First-principles data

SiH₂F₂* → SiHF₂* + H* on the Si-terminated NbSi₂(10-12) surface by optB88-vdW//rev-vdW-DF2 (remark: the same calculation in rev-vdW-DF2 missed its lab check) -> intrinsic activation energy of the surface step, from the adsorbed reactant 0.09 eV, transition-state energy relative to the gas-phase reactant -0.62 eV
SiO₂(0001) (α-quartz) with a surface hydroxyl density of 9.7 nm⁻² in the form of geminal silanols, etch step (*O)2SiF2 + HCl(g) → (*O)SiClF2 + *OH (HCl breaking the Si-O back bond), 1.44 nm² supercell by r2SCAN+rVV10 (remark: the saddle covers only a later part of the step) -> ΔE_ZPE for the barrier measured from the adsorbed state 0.08 eV, zero-point energy correction to the transition-state energy, relative to the separated reactants 0.14 eV
4H-SiC, complex of a S substitutional on C and a H interstitial defect, 4H polytype, charge +1, Cs symmetry, local vibrational mode: the 2nd highest of 3 by r2SCAN -> harmonic frequency shift on replacing the defect's hydrogen with deuterium -375.4 cm⁻¹, harmonic isotopic frequency ratio ω_H/ωD (D substituted for the H atom of the defect) 1.355
WO₂Br + Br channel of gas-phase WO₂Br₂ dissociation by CCSD(T)//ωB97X-D3(BJ) (remark: not checked against measurements; some of this molecule's thresholds have a large triples correction) -> BDE at 0 K 3.93 eV
ligand exchange between [GeF₄(OH)(H₂O)]⁻ and HF yielding [GeF₅(H₂O)]⁻ and H₂O in aqueous solution by ωB97M-V/SMD//B3LYP-D4 with no outer waters (remark: not checked against measurements, and ωB97M-V/SMD's mean absolute error on binding constants is 8.1 log units) -> logarithmic equilibrium constant log K at 25 °C 6.8, standard-state reaction Gibbs free energy (25 °C) -38.6 kJ mol⁻¹
CH3C(O)NCH2 adsorbed on Ru(0001) by rev-vdW-DF2 -> d(C_ads–Ru_surf), shortest 2.15 Å, d(N_ads–Ru_surf), shortest 2.16 Å, d(O_ads–Ru_surf), shortest 2.15 Å, longest carbon-nitrogen bond length in the adsorbate 1.46 Å, r(C–C) within the adsorbate 1.49 Å, d_C–O of the adsorbed species 1.26 Å
bare W(110), reaction Hf(NO3)4 → HfN4O12* (with its ring open) at a full inhibitor layer of acetic acid (bound by AcOH → C2H3O2* + ½ H2; 7.4 per nm²), less one molecule per cell,, 1.48 nm² cell, gas at 10 Pa by transition-state theory on rev-vdW-DF2//r2SCAN+rVV10 (remark: not checked against measurements; a higher saddle may lie on the way; an unconfirmed saddle; the adsorbed precursor is ionized, so this holds only at about one per cell; the inhibitors move aside, over an unknown barrier; with estimated vibrations) -> lg(k/s⁻¹) for the reaction starting from the adsorbed state, 250 °C 12.2
hydroxylated monoclinic ZrO₂ (-111) surface with a bridging OH density of 4.5 nm⁻², reaction [C4H9S]* + Hf(NMe2)4 → NMe2* + [C4H9S]Hf(NMe2)3 (Hf(NMe2)4 = tetrakis(dimethylamido)hafnium) at a full inhibitor layer of butanethiol (bound by BuSH + OH* → C4H9S* + H2O; 3.0 per nm²), lateral cell area 1.33 nm², under 10 Pa of gas by transition-state theory on optB88-vdW//r2SCAN+rVV10 (remark: not checked against measurements; no saddle was found; the products lie above the transition state; with estimated vibrations) -> log10 of the reaction probability per impingement at T = 250 °C -8.3
gas-phase dissociative electron attachment e⁻ + MoOCl(OEt) → MoCl(OEt) + O⁻ by CCSD(T)//ωB97X-D3(BJ) (remark: not checked against measurements; some of this molecule's thresholds have a large triples correction) -> reaction threshold energy from thermochemistry at 0 K 5.46 eV
Zn replacing Hf near the interface of an amorphous HfO₂ layer on amorphous In₃GaZn₂O₈, within a-HfO₂, 5.8 Å beyond interface 2, first shell of 6 O by TASK (remark: one site in one model; the same calculation in HSE06 missed its lab check) -> Hubbard U of the defect level, U_eff, with q = -1 as the middle charge state -0.02 eV
electron-induced loss of a singly charged bromine cation from gas-phase ReO₂Br leaving neutral ReO₂ and 2 free electrons by B2GP-PLYP-D3(BJ)//ωB97X-D3(BJ) (remark: not checked against measurements) -> reaction threshold energy from thermochemistry at 0 K 16.05 eV
aqueous cleavage of the Si-O bond of Si(CH2SiH3)(OH)2-OSiH3 (a cluster model of a low-k film or a silane's monolayer) by F⁻, 3 extra explicit H2O, [etchant] = 1 M, associative pathway by r2SCAN-D4/SMD//B3LYP-D4 (remark: this method missed its lab check; the change with temperature is unreliable) -> log10 k (Eyring, per bond, k in s⁻¹, 80 °C, 1 M etchant) 2.5
reaction Ru(Me-amd)* + H* → Ru* + HMe-amd* on Al-terminated RuAl(100), HMe-amd: N,N'-dimethylacetamidine, Me-amd: N,N'-dimethylacetamidinate by harmonic transition-state theory on RPBE//rev-vdW-DF2 (remark: the saddle is only one stage's, and another may be higher; a lower path, on which other bonds change too, may exist; DFT didn't follow the whole path) -> log10 of the forward rate coefficient in s⁻¹ per surface site at 200 °C, for unit coverages of the reactants -2.2, log10 of the forward rate coefficient in s⁻¹ per surface site at 300 °C, for unit coverages of the reactants 0.3, log10 of the forward rate coefficient in s⁻¹ per surface site at 400 °C, for unit coverages of the reactants 2.2, base-10 logarithm of the per-site reverse rate constant in s⁻¹ at 300 °C and unit coverages 1.3
diamond (C), diffusion of interstitial He, path: the lowest for long-range travel, charge 0 by r2SCAN -> migration energy ΔEm 2.26 eV
gas-phase dissociative electron attachment e⁻ + SnCl3(SMe) → SnCl3 + SMe⁻ by r2SCAN-D4//ωB97X-D3(BJ) (remark: not checked against measurements) -> reaction threshold energy from thermochemistry at 0 K 0.87 eV
gaseous Mo(CO)2(NH3), name: amminedicarbonylmolybdenum by B2GP-PLYP-D3(BJ)//ωB97X-D3(BJ) (remark: not checked against measurements; a ground state's spin is unsure) -> ionisation energy (vertical) 6.86 eV, IP_ad 6.65 eV, vertical electron affinity EA_v 0.65 eV, AEA 0.75 eV